Calculated properties

We ran HSE06 on r2SCAN geometries on an O atom (bonded to 2 In, 1 Ga and 1 Zn; 3.42 Å from the defect) at an O vacancy holding one H (charge -1; as H on metal; the missing O was bonded to 3 Ga; nearest metals Ga at 1.4 Å, In at 2.1 Å, Zn at 2.4 Å, Ga at 3.3 Å and Ga at 3.4 Å) in amorphous In-Ga-Zn oxide (In:Ga:Zn = 1:3:2) (remark: such values missed their lab check; a learned potential made the glass; metals trap two of the electrons, and in HSE06 such forms are almost never as stable as charge +1) and found that its ¹⁷O QCC (C_Q) is -2.06 MHz. When an O atom (bonded to 3 In; 2.79 Å from the defect) at an O vacancy holding one H (charge +1; as H on metal; the missing O was bonded to 2 In and 1 Ga; nearest metals In at 2.0 Å, Ga at 2.0 Å, In at 2.1 Å, Ga at 3.0 Å and In at 3.5 Å) in low-density a-InGaZnO4 model with ρ = 5.24 g·cm⁻³ is calculated with LAK on r2SCAN geometries (remark: such values missed their lab check; a learned potential made the glass), the ¹⁷O QCC (C_Q) is 4.27 MHz. We ran r2SCAN on an O atom (bonded to 1 In and 2 Ga at 1.84 to 2.08 Å) in amorphous In-Ga-Zn-O (In:Ga:Zn = 1:2:1) (quenched structure 3, no defects) (remark: such values missed their lab check; a learned potential made the glass) and found that its ¹⁷O QCC (C_Q) is 6.64 MHz and its η_Q is 0.12. We ran r2SCAN on an O atom (bonded to 1 Ga and 2 Zn at 1.80 to 1.99 Å) in amorphous In-Ga-Zn-O (In:Ga:Zn = 1:3:6) (quenched structure 2, no defects) (remark: such values missed their lab check; a learned potential made the glass) and found that its ¹⁷O QCC (C_Q) is 5.57 MHz and its η_Q is 0.30. We ran LAK on r2SCAN geometries on an O atom (bonded to 3 In and 1 Zn; 2.79 Å from the defect) at interstitial H (charge -1; as H on metal; nearest metals Zn at 1.7 Å, Zn at 1.7 Å, Ga at 2.8 Å, Zn at 3.0 Å and In at 3.1 Å) in amorphous In-Ga-Zn-O (In:Ga:Zn = 5:1:6) (remark: such values missed their lab check; a learned potential made the glass; usually not the lowest form at this charge) and found that its ¹⁷O QCC (C_Q) is 1.21 MHz. We ran r2SCAN on an O atom (bonded to 2 In and 1 Ga; to 3 In and 1 Ga without the defect; 3.77 Å from the defect) at interstitial H (charge -1; as a hydroxyl; nearest metals Ga at 2.4 Å, In at 2.4 Å, Zn at 2.5 Å, Zn at 2.7 Å and In at 3.1 Å) in amorphous In-Ga-Zn oxide (In:Ga:Zn = 2:2:1) (remark: such values missed their lab check; a learned potential made the glass; metals trap two of the electrons, and in HSE06 such forms are almost never as stable as charge +1; includes a lasting rearrangement of the glass) and found that its ¹⁷O QCC (C_Q) is 4.98 MHz and its η_Q is 0.49. When an O atom (bonded to 3 Ga; 3.07 Å from the defect) at interstitial H (charge -1; as H on metal; nearest metals Ga at 1.5 Å, Ga at 2.0 Å, Ga at 3.2 Å, Zn at 3.3 Å and Ga at 3.6 Å) in a-GaZnO (Ga:Zn = 5:1) is calculated with LAK on r2SCAN geometries (remark: such values missed their lab check; a learned potential made the glass; usually not the lowest form at this charge; includes a lasting rearrangement of the glass), the ¹⁷O QCC (C_Q) is 3.96 MHz. When an O atom (bonded to 4 In; 3.80 Å from the defect) at interstitial H (charge -1; as H on metal; nearest metals In at 2.0 Å, In at 2.0 Å, In at 2.6 Å, In at 2.8 Å and In at 3.4 Å) in non-crystalline In2O3 is calculated with r2SCAN (remark: such values missed their lab check; a learned potential made the glass; usually not the lowest form at this charge), the ¹⁷O QCC (C_Q) is 2.78 MHz and the η_Q is 0.88. We ran HSE06 on r2SCAN geometries on an O atom (bonded to 3 In and 1 Zn at 2.06 to 2.20 Å) in amorphous In-Ga-Zn-O (In:Ga:Zn = 4:1:1) (quenched structure 3, no defects) (remark: such values missed their lab check; a learned potential made the glass) and found that its ¹⁷O QCC (C_Q) is 3.11 MHz. We ran HSE06 on r2SCAN geometries on an O atom (bonded to 2 In and 2 Zn at 1.98 to 2.34 Å) in amorphous In-Zn oxide (In:Zn = 2:1) (defect-free, quenched sample 2) (remark: such values missed their lab check; a learned potential made the glass) and found that its ¹⁷O QCC (C_Q) is -2.71 MHz. When an O atom (bonded to 3 In at 2.07 to 2.12 Å) in amorphous In-Ga oxide (In:Ga = 3:1) (defect-free, quenched sample 3) is calculated with r2SCAN with semicore states (remark: such values missed their lab check; a learned potential made the glass), the ¹⁷O QCC (C_Q) is 4.06 MHz. We ran LAK on r2SCAN geometries on an O atom (bonded to 3 In and 1 Zn; 3.67 Å from the defect) at interstitial H (charge -1; as a hydroxyl; nearest metals Zn at 2.4 Å, In at 2.6 Å, Zn at 2.6 Å, In at 2.7 Å and Zn at 2.9 Å) in amorphous In-Ga-Zn-O (In:Ga:Zn = 5:1:3) (remark: such values missed their lab check; a learned potential made the glass; it may ionize in a larger cell; metals trap two of the electrons, and in HSE06 such forms are almost never as stable as charge +1; includes a lasting rearrangement of the glass) and found that its ¹⁷O QCC (C_Q) is -2.23 MHz. When an O atom (bonded to 1 In and 3 Zn at 1.92 to 2.15 Å) in amorphous In-Ga-Zn oxide (In:Ga:Zn = 3:1:1) (defect-free, quenched sample 1) is calculated with HSE06 on r2SCAN geometries (remark: such values missed their lab check; a learned potential made the glass), the ¹⁷O QCC (C_Q) is -3.64 MHz. We ran r2SCAN on an O atom (bonded to 2 In, 1 Ga and 1 Zn; 3.63 Å from the defect) at interstitial H (charge +1; as a hydroxyl; nearest metals Ga at 2.4 Å, In at 2.7 Å, Ga at 2.8 Å, In at 2.8 Å and In at 2.8 Å) in amorphous In-Ga-Zn-O (In:Ga:Zn = 4:2:3) (remark: such values missed their lab check; a learned potential made the glass) and found that its ¹⁷O QCC (C_Q) is 3.68 MHz and its η_Q is 0.66. When an O atom (bonded to 1 In, 1 Ga and 2 Zn; 3.12 Å from the defect) at an O vacancy holding one H (charge +1; as H on metal; the missing O was bonded to 2 In, 1 Ga and 1 Zn; nearest metals Zn at 1.8 Å, In at 2.0 Å, In at 2.1 Å, Ga at 2.8 Å and Ga at 3.5 Å) in amorphous In-Ga-Zn-O (In:Ga:Zn = 3:1:2) is calculated with HSE06 on r2SCAN geometries (remark: such values missed their lab check; a learned potential made the glass; the sign means little, as η is near 1), the ¹⁷O QCC (C_Q) is -3.00 MHz. We ran r2SCAN with semicore states on an O atom (bonded to 3 In and 1 Zn at 2.10 to 2.28 Å) in amorphous In-Ga-Zn oxide (In:Ga:Zn = 2:1:2) (defect-free, quenched sample 4) (remark: such values missed their lab check; a learned potential made the glass) and found that its ¹⁷O QCC (C_Q) is 3.76 MHz. We ran r2SCAN on an O atom (bonded to 4 In at 2.11 to 2.32 Å) in amorphous In-Ga-Zn-O (In:Ga:Zn = 2:1:1) (quenched structure 4, no defects) (remark: such values missed their lab check; a learned potential made the glass) and found that its ¹⁷O QCC (C_Q) is 3.95 MHz and its η_Q is 0.28. We ran HSE06 on r2SCAN geometries on an O atom (bonded to 2 Ga and 1 Zn; to 2 Ga and 2 Zn without the defect; 3.34 Å from the defect) at an O vacancy holding one H (charge -1; as H on metal; the missing O was bonded to 1 In and 2 Zn; nearest metals Zn at 1.9 Å, Zn at 1.9 Å, In at 2.5 Å, Zn at 3.0 Å and Ga at 3.1 Å) in amorphous In-Ga-Zn-O (In:Ga:Zn = 1:1:4) (remark: such values missed their lab check; a learned potential made the glass; metals trap two of the electrons, and in HSE06 such forms are almost never as stable as charge +1; includes a lasting rearrangement of the glass) and found that its ¹⁷O QCC (C_Q) is 5.51 MHz. When an O atom (bonded to 1 In and 2 Ga at 1.90 to 2.14 Å) in a-InGaO (In:Ga = 1:5) (quenched structure 1, no defects) is calculated with HSE06 on r2SCAN geometries (remark: such values missed their lab check; a learned potential made the glass), the ¹⁷O QCC (C_Q) is 4.22 MHz. When an O atom (bonded to 3 Ga; 2.41 Å from the defect) at an O vacancy holding two H (charge +2; as one H on metal and a hydroxyl; the missing O was bonded to 4 Ga; nearest metals Ga at 1.8 Å, Ga at 2.1 Å, Ga at 2.2 Å, Ga at 2.4 Å and Ga at 3.3 Å) in non-crystalline Ga2O3 is calculated with LAK on r2SCAN geometries (remark: such values missed their lab check; a learned potential made the glass), the ¹⁷O QCC (C_Q) is 4.96 MHz. When an O atom (bonded to 3 In; 3.70 Å from the defect) at an O vacancy holding two H (charge +2; as one H on metal and a hydroxyl; the missing O was bonded to 2 In, 1 Ga and 1 Zn; nearest metals In at 2.1 Å, Zn at 2.2 Å, In at 2.2 Å, Ga at 2.4 Å and Ga at 3.7 Å) in amorphous In-Ga-Zn-O (In:Ga:Zn = 10:1:1) is calculated with r2SCAN (remark: such values missed their lab check; a learned potential made the glass), the ¹⁷O QCC (C_Q) is 5.91 MHz and the η_Q is 0.20. When an O atom (bonded to 2 In, 1 Ga and 1 Zn; 3.43 Å from the defect) at an O vacancy (charge +2; the missing O was bonded to 2 In and 2 Zn; nearest metals Zn at 2.0 Å, In at 2.4 Å, In at 2.4 Å, Zn at 3.0 Å and Ga at 3.4 Å) in amorphous In-Ga-Zn-O (In:Ga:Zn = 1:1:2) is calculated with r2SCAN (remark: such values missed their lab check; a learned potential made the glass; includes a lasting rearrangement of the glass), the ¹⁷O QCC (C_Q) is 2.54 MHz and the η_Q is 0.78. We ran r2SCAN on an O atom (bonded to 2 In and 2 Zn; 2.65 Å from the defect) at interstitial H (charge -1; as H on metal; nearest metals Zn at 1.6 Å, Zn at 1.9 Å, In at 2.9 Å, Zn at 3.0 Å and Zn at 3.0 Å) in amorphous In-Zn oxide (In:Zn = 1:3) (remark: such values missed their lab check; a learned potential made the glass; usually not the lowest form at this charge) and found that its ¹⁷O QCC (C_Q) is 2.84 MHz and its η_Q is 0.52. We ran HSE06 on r2SCAN geometries on an O atom (bonded to 2 Ga and 1 Zn; 3.43 Å from the defect) at an O vacancy holding one H (charge -1; as H on metal; the missing O was bonded to 3 Ga; nearest metals Ga at 1.9 Å, Ga at 1.9 Å, Ga at 2.3 Å, Zn at 3.2 Å and Ga at 3.3 Å) in a-GaZnO (Ga:Zn = 2:1) (remark: such values missed their lab check; a learned potential made the glass; metals trap two of the electrons, and in HSE06 such forms are almost never as stable as charge +1) and found that its ¹⁷O QCC (C_Q) is 6.23 MHz.